Computed values

formula & space group & system & method & remark & result \\
\hline
dangling bond of O3≡Si• type near the SiO$_2$/Si$_{0.75}$Ge$_{0.25}$(110) interface (Si$_{0.75}$Ge$_{0.25}$ strained to Si) & - & 4.3 Å into the amorphous SiO2 from interface 2, total charge 0, reaction: Si-H → bare Si + H on a nearby anion & r2SCAN + harmonic transition-state theory & one path at one site in one model; only H's modes are counted; no tunnelling; the same calculation in HSE06 missed its lab check & forward H/D kinetic isotope effect at 125 °C 2.3; forward H/D kinetic isotope effect at 400 °C 1.7 \\
BN & - & N primary knock-on atom (PKA), hexagonal BN structure, bonded to 3 B, 192-atom cell at 0 K, at r2SCAN+rVV10's lattice, kicked about 3° off [-1010], 3° from pointing at a bonded neighbour, on a line that passes 0.1 Å from the B atom 1.4 Å ahead, one trajectory after a recoil of 88.7 eV & HSE06 on r2SCAN geometries & not checked against measurements & maximum potential energy along the trajectory relative to the perfect crystal 61.34 eV \\
gaseous Y(NCO)3 & - & name: tris(isocyanato)yttrium & binary-encounter-Bethe (BEB) theory on Hartree-Fock orbitals with an ωB97M-V threshold & not checked against measurements & total ionization cross section at an incident electron energy of 100 eV 15.4 Å²; total ionization cross section at an incident electron energy of 200 eV 13.2 Å²; total ionization cross section at an incident electron energy of 500 eV 8.22 Å²; total ionization cross section at an incident electron energy of 1000 eV 5.10 Å² \\
In3AlAs4 & P-43m & Li on In's site, an ordered alloy & r2SCAN+rVV10 & the spin is unsure & unpaired-spin count for q = 0 2; unpaired-spin count for q = -1 1; unpaired-spin count for q = -2 0.0; Li site-projected magnetic moment inside the PAW augmentation sphere, defect charge 0 0.03 μ_B; Li site-projected magnetic moment inside the PAW augmentation sphere, defect charge -1 0.01 μ_B \\